r2SCAN+rVV10 run on BaTeO3 in #160 finished: conduction-band density of states effective mass = 1.51 m0, lightest principal electron mass = 0.44 m0, electron effective mass in the heaviest direction = 0.79 m0, vertical energy gap from the conduction band edge to the next band up = 0.00 eV, m*_DOS,h = 3.22 m0, smallest principal effective mass of holes = 0.77 m0
r2SCAN+D4 run on AgH2F3 in #71 finished: conduction-band density of states effective mass = 0.59 m0, minimum energy separation to the next conduction band for states near the CBM = 5.00 eV, lightest principal electron mass = 0.57 m0, electron effective mass in the heaviest direction = 0.61 m0, vertical energy gap from the conduction band edge to the next band up = 5.00 eV, m*_DOS,h = 8.21 m0
r2SCAN meta-GGA run on SrMgSi in Pnma finished: conduction-band density of states effective mass = 0.66 m0, lightest principal electron mass = 0.14 m0, electron effective mass in the heaviest direction = 1.04 m0, vertical energy gap from the conduction band edge to the next band up = 0.40 eV, m*_DOS,h = 0.61 m0, smallest principal effective mass of holes = 0.35 m0
r2SCAN+rVV10 run on ReAlSi in #44 finished: conduction-band density of states effective mass = 1.09 m0, lightest principal electron mass = 0.40 m0, electron effective mass in the heaviest direction = 0.75 m0, vertical energy gap from the conduction band edge to the next band up = 1.80 eV, m*_DOS,h = 0.73 m0, smallest principal effective mass of holes = 0.19 m0
r2SCAN meta-GGA run on Pb6B10O21 in #2 finished: conduction-band density of states effective mass = 2.32 m0, lightest principal electron mass = 0.80 m0, electron effective mass in the heaviest direction = 27.73 m0, vertical energy gap from the conduction band edge to the next band up = 0.70 eV, m*_DOS,h = 2.11 m0, smallest principal effective mass of holes = 0.69 m0
r2SCAN+rVV10 run on CrSBr in #131 finished: conduction-band density of states effective mass = 0.36 m0, lightest principal electron mass = 0.09 m0, electron effective mass in the heaviest direction = 1.86 m0, vertical energy gap from the conduction band edge to the next band up = 0.30 eV, m*_DOS,h = 1.18 m0, smallest principal effective mass of holes = 0.37 m0
r2SCAN+rVV10 run on delafossite CuTaN2 finished: conduction-band density of states effective mass = 1.44 m0, lightest principal electron mass = 0.37 m0, electron effective mass in the heaviest direction = 0.47 m0, vertical energy gap from the conduction band edge to the next band up = 2.84 eV, m*_DOS,h = 0.63 m0, smallest principal effective mass of holes = 0.34 m0
r2SCAN meta-GGA run on NaSnP in R3m finished: conduction-band density of states effective mass = 0.979 m0, lightest principal electron mass = 0.262 m0, electron effective mass in the heaviest direction = 0.398 m0, vertical energy gap from the conduction band edge to the next band up = 2.10 eV, m*_DOS,h = 3.624 m0, smallest principal effective mass of holes = 0.19 m0
r2SCAN meta-GGA run on sulvanite-type Cu3TaS4 in P-43m finished: conduction-band density of states effective mass = 2.929 m0, lightest principal electron mass = 1.272 m0, electron effective mass in the heaviest direction = 1.272 m0, vertical energy gap from the conduction band edge to the next band up = 0.70 eV, m*_DOS,h = 2.467 m0, smallest principal effective mass of holes = 1.022 m0
r2SCAN+rVV10 run on Rb2NaScCl6 in #225 finished: conduction-band density of states effective mass = 12.36 m0, lightest principal electron mass = 3.90 m0, electron effective mass in the heaviest direction = 3.90 m0, vertical energy gap from the conduction band edge to the next band up = 0.00 eV, m*_DOS,h = 8.18 m0, smallest principal effective mass of holes = 2.13 m0
r2SCAN+rVV10 run on matlockite-type BiOI finished: conduction-band density of states effective mass = 0.76 m0, lightest principal electron mass = 0.21 m0, electron effective mass in the heaviest direction = 15.19 m0, vertical energy gap from the conduction band edge to the next band up = 0.63 eV, m*_DOS,h = 3.72 m0, smallest principal effective mass of holes = 0.51 m0